Simulation summary

hybrid DFT (HSE06) run on Al3O3N (R-3m, No. 166) finished: computed band gap = 5.89 eV
HSE06 with spin-orbit coupling where it matters, at 300 K run on ZnGa3ON3 (P1, No. 1) finished: conduction-band DOS effective mass from HSE06 = 0.21 m_0